- α-cristobalite SiO2(101) with 4.9 single silanols per nm², etch step (*O)3SiBr + HF(g) + H2O(g) → (*O)2SiBrF + *OH + H2O(g) (HF breaking the Si-O back bond, with H2O as the proton's relay), 1.63 nm² cell: HSE06-D3(BJ)//r2SCAN+rVV10 with a ωB97M-V cluster correction (remark: r2SCAN+rVV10 missed its lab check on barriers; a better way to the gas may need less) overall barrier (largest rise from any state to a later one, desorption included) 1.95 eV
- outward diffusion of H at the Si-terminated tetragonal WSi2(112) surface, the most weakly bound atom of an adsorbed layer of 9.7 H atoms/nm² (8 per cell), with the others left on the surface, from its most stable site 2.15 to 4.3 Å deep to that up to 2.15 Å deep: r2SCAN+rVV10 on rescaled rev-vdW-DF2 geometries (remark: not checked against measurements) overall barrier (without zero-point energy) 0.03 eV
- diffusion of subsurface O toward the Al-terminated θ-CuAl2(001) surface, O coverage 5.5 atoms/nm² (4 per cell), most weakly bound atom moving from its most stable subsurface site (depth ≤ 2.15 Å) to its most stable surface site, the rest staying adsorbed: rev-vdW-DF2 (remark: not checked against measurements) overall barrier (without zero-point energy) 0.93 eV, zero-point correction to the barrier -0.02 eV, rate prefactor (300 °C) 7.2e+12 s⁻¹
- Pt(111) with 3.7×10¹⁴ cm⁻² Cl adsorbed on the terrace, etch step *PtCl2 + *Cl → PtCl3(g) (the Pt is an adatom, and takes Cl from the terrace), cell area 1.07 nm²: r2SCAN+rVV10 (remark: not checked against measurements; its electronic state is in doubt; the open-shell product is less sure) overall barrier (largest rise from any state to a later one, desorption included) 4.22 eV
- Ru(0001) with 4.0×10¹⁴ cm⁻² F adsorbed on the terrace, etch step *RuF4 + *F → RuF5(g) (the Ru is an adatom, and takes F from the terrace), cell area 1.01 nm²: r2SCAN+rVV10 (remark: not checked against measurements; the open-shell product is less sure) overall barrier (largest rise from any state to a later one, desorption included) 5.16 eV
- outward O diffusion step at the NiAl(110) surface terminated by Al and Ni, weakest-bound O_ads of 7 per cell (10.0 atoms nm⁻²), starting 2.15–4.3 Å below the surface and ending in the first 2.15 Å below it, both at minimum-energy sites, coadsorbates staying on the surface: RPBE on rescaled rev-vdW-DF2 geometries (remark: not checked against measurements) overall barrier (without zero-point energy) 0.54 eV
- β-ZrF4(-111), ligand transfer F* + Sn(acac)2 → acac* + SnF(acac), which hands acac to a top Zr atom (originally bonded to 6 F), 1.80 nm² cell: RPBE//r2SCAN+rVV10 (remark: r2SCAN+rVV10 missed its lab check on barriers; a lower path may exist; no saddle was found) overall barrier (largest rise from any state to a later one, desorption included) 0.00 eV
- ScF3(100) slab at its fivefold-coordinated site, ligand transfer F* + Si(CH3)4 → CH3* + SiF(CH3)3, which hands CH3 to a top Sc atom (originally bonded to 5 F), cell area 1.62 nm²: ωB97M-V//r2SCAN+rVV10 (remark: r2SCAN+rVV10 missed its lab check on barriers; the product has a lower form) overall barrier (largest rise from any state to a later one, desorption included) 2.43 eV
- W(110) with 3.5 Cl per nm² on its terrace, etch step *WCl4 + *Cl → WCl5(g) (the W is an adatom, and takes Cl from the terrace), 1.13 nm² cell: r2SCAN+rVV10 (remark: not checked against measurements; the open-shell product is less sure) overall barrier (largest rise from any state to a later one, desorption included) 6.94 eV
- Mo(110) with 8.0×10¹⁴ cm⁻² F adsorbed on the terrace, etch step *MoF4 + *F → MoF5(g) (the Mo is an adatom, and takes F from the terrace), cell area 1.12 nm²: r2SCAN+rVV10 (remark: not checked against measurements; a higher saddle may lie on the way; the open-shell product is less sure) overall barrier (largest rise from any state to a later one, desorption included) 4.58 eV
- near-surface H out-diffusion in Cu(111), 2.0 H nm⁻², initial state: lowest-energy site 2.15–4.3 Å deep, final state: lowest-energy site ≤ 2.15 Å deep: BEEF-vdW on rescaled rev-vdW-DF2 geometries overall barrier (without zero-point energy) 0.31 eV
- Ge(100)-(2×1), with one H on each dimer atom, etch step (*Ge)GeF3 + HCl(g) → *GeH + GeClF3(g) (HCl breaking the last Ge-Ge back bond; once the site has reacted with 2 HF), 1.28 nm² cell: rev-vdW-DF2//r2SCAN+rVV10 (remark: r2SCAN+rVV10 missed its lab check on barriers; a better way to the gas may need less; other bonds change too) overall barrier (largest rise from any state to a later one, desorption included) 1.57 eV
- Si(110) with one H bonded to every outermost Si atom, etch step (*Si)SiF3 + F(g) → *Si• + SiF4(g) (F• breaking the last Si-Si back bond; once the site has reacted with 2 HF), cell area 1.25 nm²: RPBE//r2SCAN+rVV10 (remark: r2SCAN+rVV10 missed its lab check on barriers; no saddle was found; semilocal DFT tends to lower or remove radicals' barriers) overall barrier (largest rise from any state to a later one, desorption included) 0.00 eV
- inward diffusion of H at the ferromagnetic Ni(111) surface, 2.1 × 10¹⁴ H atoms/cm², from the preferred adsorption site to the preferred site up to 2.15 Å below the surface: RPBE on rescaled rev-vdW-DF2 geometries overall barrier (without zero-point energy) 0.73 eV
- outward O diffusion step at the NiSi(111) surface terminated by Ni and Si, axes b < a < c, the most weakly bound atom of an adsorbed layer of 10.4 O atoms/nm² (8 per cell), with the others left on the surface, from its most stable site up to 2.15 Å deep to that on the surface: BEEF-vdW on rescaled rev-vdW-DF2 geometries (remark: not checked against measurements; the layer reconstructs the surface, and other reconstructions may be lower; metastable, as a structure with another adatom moved lies lower; the saddle leads to a state with another adatom moved) overall barrier (without zero-point energy) 0.65 eV
- inward diffusion of N at the Rh(110) surface, 1.6 N atoms/nm², from its most stable site on the surface to that up to 2.15 Å deep: rev-vdW-DF2 overall barrier (without zero-point energy) 0.93 eV, zero-point correction to the barrier 0 eV, rate prefactor (300 °C) 4e+12 s⁻¹